Computed values

Crystal & Case & Functional & Remark & Result \\
\hline
AlN(0001), with three F for every four top Al atoms, after replacing 1.0 N per nm² by 3 F each & 1.00 nm² cell & r2SCAN+rVV10 & a rebuilt layer, which a real surface needn't reach; the polar slab has an unscreened field & initial mean Bader charge of surface Al later bonded to 1 added F 2.52 e; mean net atomic charge (Bader) after modification, surface Al with 1 added F neighbours 2.55 e; mean bond length before surface modification of the Al–F and Al–N backbonds that stay unbroken (surface Al that binds 1 of the added F atoms) 1.928 Å; mean bond length of the unbroken Al–F and Al–N backbonds after surface modification (surface Al bound to 1 of the added F atoms) 1.885 Å \\
restructured a-Ta2O5 with OH groups after adsorption of 6.3 HCl molecules per nm² & 1.27 nm² surface cell & r2SCAN+rVV10 & a rebuilt layer, which a real surface needn't reach; one patch of a glass that a learned potential made; the starting surface has a lower form & initial mean Bader charge of surface O later bonded to 1 added H -1.20 e; mean net atomic charge (Bader) after modification, surface O with 1 added H neighbours -1.25 e; pre-modification average O–Ta back-bond distance (bonds that remain unbroken) at surface O sites that bind 1 added H 1.937 Å; mean bond distance from surface O carrying 1 added H to its back-bonded Ta neighbours, intact bonds, after modification 2.097 Å \\
4H-SiC(0001) (top Si atoms each bonded to one H) after replacing 1.0 H/nm² with Br & 0.98 nm² surface cell & r2SCAN+rVV10 & on the hexagonally stacked one of this polytype's two terraces & initial mean Bader charge of surface Si later bonded to 1 added Br 2.87 e; mean net atomic charge (Bader) after modification, surface Si with 1 added Br neighbours 2.85 e; pre-modification average Si–C back-bond distance (bonds that remain unbroken) at surface Si sites that bind 1 added Br 1.879 Å; mean bond distance from surface Si carrying 1 added Br to its back-bonded C neighbours, intact bonds, after modification 1.870 Å \\
I adsorbed on clean Si(111)-2×2 (adatom and rest-atom structure), 1.3 atoms/nm² & 1.53 nm² surface cell & r2SCAN+rVV10 & a rebuilt layer, which a real surface needn't reach & initial mean Bader charge of surface Si later bonded to 1 added I 0.11 e; mean net atomic charge (Bader) after modification, surface Si with 1 added I neighbours 0.36 e; starting mean length of the surviving Si–Si back bonds at surface Si to which 1 added I will be bonded 2.376 Å; mean bond distance from surface Si carrying 1 added I to its back-bonded Si neighbors, intact bonds, after modification 2.371 Å \\
structurally rearranged, initially clean (001) face of monoclinic ZrO2 with 5.6 oxygen atoms per square nanometer each replaced by 2 F & 1.07 nm² surface cell & r2SCAN+rVV10 & - & initial mean Bader charge of surface Zr later bonded to 2 added F 2.61 e; mean net atomic charge (Bader) after modification, surface Zr with 2 added F neighbours 2.71 e; pre-modification average Zr–O back-bond distance (bonds that remain unbroken) at surface Zr sites that bind 2 added F 2.140 Å; mean bond distance from surface Zr carrying 2 added F to its back-bonded O neighbours, intact bonds, after modification 2.124 Å \\
NH2/H-terminated GaN(10-10) (NH2 on every top Ga, H on every top N) with 6.1 HF nm⁻² adsorbed & 0.99 nm² surface cell & r2SCAN+rVV10 & - & initial mean Bader charge of surface Ga later bonded to 2 added F 1.69 e; mean net atomic charge (Bader) after modification, surface Ga with 2 added F neighbours 1.87 e; pre-modification average Ga–N back-bond distance (bonds that remain unbroken) at surface Ga sites that bind 2 added F 1.954 Å; mean bond distance from surface Ga carrying 2 added F to its back-bonded N neighbours, intact bonds, after modification 1.989 Å \\
H/GaAs(110) with 17.7 H atoms nm⁻² adsorbed on the originally clean surface & 1.35 nm² surface cell & r2SCAN+rVV10 & a rebuilt layer, which a real surface needn't reach & initial mean Bader charge of surface As later bonded to 1 added H -0.68 e; mean net atomic charge (Bader) after modification, surface As with 1 added H neighbours -0.31 e; pre-modification average As–Ga back-bond distance (bonds that remain unbroken) at surface As sites that bind 1 added H 2.445 Å; mean bond distance from surface As carrying 1 added H to its back-bonded Ga neighbours, intact bonds, after modification 2.451 Å \\
Cl-covered buckled-dimer Si0.5Ge0.5(100)-p(2×2) (3.3 Cl per nm², starting from the bare surface) & 1.23 nm² surface cell & r2SCAN+rVV10 & one random arrangement of the alloy & initial mean Bader charge of surface Si later bonded to 1 added Cl 0.03 e; mean net atomic charge (Bader) after modification, surface Si with 1 added Cl neighbours 0.82 e; mean bond length before surface modification of the Si–Ge and Si–Si backbonds that stay unbroken (surface Si that binds 1 of the added Cl atoms) 2.382 Å; bond distance averaged over the intact back bonds from surface Si carrying 1 added Cl to its Ge and Si neighbors, after modification 2.423 Å \\
fluorinated α-Al2O3 (0001) surface with 15.3 bridging F/nm², after uptake of 4.4 HF/nm² & 1.37 nm² surface cell & r2SCAN+rVV10 & a rebuilt layer, which a real surface needn't reach & pre-modification mean Bader charge, lifted surface O bonded to 2 added H -1.73 e; mean Bader charge of lifted surface O bonded to 2 H from the added atoms, after modification -1.29 e \\
initially bare tetragonal SrTiO3(001), TiO2-ended, after replacing 7.4 O per nm² by S & 1.21 nm² surface cell & r2SCAN+rVV10 & a rebuilt layer, which a real surface needn't reach & initial mean Bader charge of surface Sr later bonded to 1 added S 1.62 e; mean net atomic charge (Bader) after modification, surface Sr with 1 added S neighbours 1.59 e; pre-modification average Sr–O back-bond distance (bonds that remain unbroken) at surface Sr sites that bind 1 added S 2.699 Å; mean bond distance from surface Sr carrying 1 added S to its back-bonded O neighbours, intact bonds, after modification 2.693 Å \\
GeO2(110) (rutile, initially clean) following 1:2 O-to-Br exchange of 3.7 O/nm² & 1.07 nm² surface cell & r2SCAN+rVV10 & a rebuilt layer, which a real surface needn't reach; sensitive to the slab's thickness; this coverage is unstable against its neighbours, or a lower structure was missed & initial mean Bader charge of surface Ge later bonded to 1 added Br 2.54 e; mean net atomic charge (Bader) after modification, surface Ge with 1 added Br neighbours 2.34 e; pre-modification average Ge–O back-bond distance (bonds that remain unbroken) at surface Ge sites that bind 1 added Br 1.917 Å; mean bond distance from surface Ge carrying 1 added Br to its back-bonded O neighbours, intact bonds, after modification 1.894 Å \\
initially clean Mo(211) after adsorption of 16.5 S atoms per nm² & 0.97 nm² surface cell & r2SCAN+rVV10 & a rebuilt layer, which a real surface needn't reach; r2SCAN+rVV10's magnetism here may be an artefact & pre-modification mean Bader charge, lifted surface Mo bonded to 4 added S -0.16 e; mean Bader charge of lifted surface Mo bonded to 4 S from the added atoms, after modification 1.03 e; bond length d_avg before modification (unbroken backbonds to Mo neighbors, lifted surface Mo coordinated to 4 added S) 2.679 Å; mean Mo–Mo back-bond length after modification (intact bonds, lifted surface Mo bound to 4 added S) 2.702 Å \\
W(110) precovered with 0.5 ML O in threefold hollow sites (2×1), with 14.2 F/nm² then adsorbed & 1.13 nm² surface cell & r2SCAN+rVV10 & a rebuilt layer, which a real surface needn't reach & pre-modification mean Bader charge, lifted surface W bonded to 5 added F 0.38 e; mean Bader charge of lifted surface W bonded to 5 F from the added atoms, after modification 3.42 e; average pre-modification W–O bond distance over the unbroken backbonds of lifted surface W coordinated to 5 added F 2.038 Å; average length of the remaining back bonds to O on the modified surface, for lifted surface W binding 5 added F 1.904 Å \\
H-terminated Ge(111) (one H per top Ge) with 21.7 O per nm² adsorbed & 1.25 nm² surface cell & r2SCAN+rVV10 & a rebuilt layer, which a real surface needn't reach & pre-modification mean Bader charge, lifted surface Ge bonded to 4 added O 0.31 e; mean Bader charge of lifted surface Ge bonded to 4 O from the added atoms, after modification 2.51 e \\